DFT results

r2SCAN meta-GGA run on RbLiBaF4 (#63) finished: energy above hull = 22 meV/atom, cohesive energy = 4.63 eV/atom, density = 4.62 g/cm³
r2SCAN meta-GGA run on Er(OH)3 (P63/m) finished: shear modulus = 38.5 GPa, Young's modulus = 101 GPa, Poisson ratio = 0.31, density = 6.24 g/cm³, hydrostatic bulk modulus = 85.5 GPa, universal anisotropy index = 0.20 [lab value: density 6.15 g/cm³ (single crystal, X-ray)]
r2SCAN meta-GGA run on Sr2Pt7In12 (#174) finished: calculated band gap = 0.00 eV
r2SCAN meta-GGA run on Ti3Cr2Ge3 (#193) finished: electrons per atom (filled shells, Ti 3d) = 2.9, band centre from the Fermi level (filled shells, Ti 3d) = -1.91 eV, electrons per atom (filled shells, Cr 3d) = 5.1, band centre from the Fermi level (filled shells, Cr 3d) = -2.62 eV, electrons per atom (filled shells, Ge 4s) = 1.4, band centre from the Fermi level (filled shells, Ge 4s) = -9.66 eV
r2SCAN meta-GGA run on LuPt2Si2 (#139) finished: states at the Fermi level = 0.52 per eV per atom
r2SCAN meta-GGA run on LaMn3Si2 (#12) finished: elastic constant (C44) = 63.3 GPa, elastic constant (C55) = 72.3 GPa, elastic constant (C66) = 66.2 GPa, elastic constant (C15) = -14.0 GPa, elastic constant (C25) = 8.2 GPa, elastic constant (C35) = 4.7 GPa
r2SCAN+U run on CaVO3 (#2) finished: mean electron mass = 5.50 electron masses
r2SCAN+U run on NiMn15O32 (#166) finished: energy of formation = -1.70 eV per atom
r2SCAN+rVV10 run on C10H24Br3HgN (P-1) finished: field gradient Vzz (N) = -0.165 ×10²¹ V/m², field gradient's asymmetry (N) = 0.66, quadrupole coupling size (N) = 0.082 MHz, highest NQR line (N) = 0.074 MHz
r2SCAN meta-GGA run on TaO2F (Cc) finished: volume = 14.8 Å³ per atom
r2SCAN meta-GGA run on Pd8GaGe2 (#12) finished: electrons per atom (filled shells, Ge 4s) = 1.4, band centre from the Fermi level (filled shells, Ge 4s) = -9.48 eV, electrons per atom (filled shells, Ge 4p) = 2.6, band centre from the Fermi level (filled shells, Ge 4p) = -4.38 eV
r2SCAN meta-GGA run on Ca2Au4SnGe3 (#115) finished: energy of formation = -0.46 eV per atom
r2SCAN+rVV10 shifted to the HSE06 gap run on Cs3Rb2NaAs2 (P3m1) finished: refractive index at long wavelengths = 2.72, electronic permittivity = 7.37, refractive index at 589 nm = 3.14, birefringence at long wavelengths = 0.103, birefringence at 589 nm = 0.900, onset of direct absorption at 1 per μm = 0.76 eV
HSE06 hybrid DFT run on AgZrCl5 (C2/c) finished: calculated band gap = 3.71 eV
r2SCAN+rVV10 run on AuSbSe (#8) finished: volume = 24.4 Å³ per atom
r2SCAN meta-GGA run on Ba2Ag4Sn5 (#71) finished: interband ε2 (3 eV) = 10, interband ε2 (5 eV) = 5.4
r2SCAN meta-GGA run on ZrV4Ru5 (P4/mmm) finished: elastic constant (C11) = 385 GPa, elastic constant (C12) = 156 GPa, elastic constant (C13) = 164 GPa, elastic constant (C33) = 346 GPa, elastic constant (C44) = 77.8 GPa, elastic constant (C66) = 87.1 GPa
HSE06 hybrid DFT run on Hf2TiS6 (#12) finished: calculated least direct gap = 1.34 eV, calculated band gap with spin-orbit coupling = 1.28 eV, calculated least direct gap with spin-orbit coupling = 1.31 eV
r2SCAN meta-GGA run on LuPt2Si (Pnma) finished: absorption of a small sphere in water (400 to 700 nm) = 13 μm²/μm³, absorption of a small sphere in water (700 to 1350 nm) = 5.5 μm²/μm³
r2SCAN meta-GGA run on Mg3Ni6Ga2 (#229) finished: states at the Fermi level per eV per atom of its element (Ni 3d) = 0.56, states at the Fermi level per eV per atom of its element (Ga 4s) = 0.061, states at the Fermi level per eV per atom of its element (Ga 4p) = 0.28
r2SCAN meta-GGA run on Ag2BiScS4 (P2/m) finished: elastic constant (C11) = 75.2 GPa, elastic constant (C12) = 52.1 GPa, elastic constant (C13) = 58.6 GPa, elastic constant (C22) = 130 GPa, elastic constant (C23) = 57.4 GPa, elastic constant (C33) = 118 GPa
r2SCAN meta-GGA run on YRh2IrGa4 (#166) finished: plasma frequency = 4.36 eV, rms Fermi velocity = 6.42 ×10⁵ m/s, resistivity times mean free path = 17.5 ×10⁻¹⁶ Ω m², lowest plasma frequency = 2.31 eV, highest plasma frequency = 5.08 eV, resistivity times mean free path along best axis = 13.2 ×10⁻¹⁶ Ω m²
r2SCAN+rVV10 shifted to the HSE06 gap run on NaCa2AcS4 (P2/m) finished: calculated onset above band gap = 0.86 eV, onset of direct absorption at 10 per μm = 3.98 eV, direct absorption at 589 nm = 0.00 per μm, efficiency of an ideal solar cell 0.5 μm thick by direct absorption = 1.4 %
r2SCAN meta-GGA run on CaMgZn (#189) finished: absorption of a small sphere in water (400 to 700 nm) = 22 μm²/μm³, absorption of a small sphere in water (700 to 1350 nm) = 4.4 μm²/μm³